Task: estimate the r²SCAN result for the Au_{i} defect in ordered Ge0.25Si0.75 (space group P-4m2) (an ordered alloy).
Answer: nearest-neighbor Au-Si distance (charge state +1) 2.41 Å and nearest-neighbor Au-Si distance (charge state -1) 2.30 Å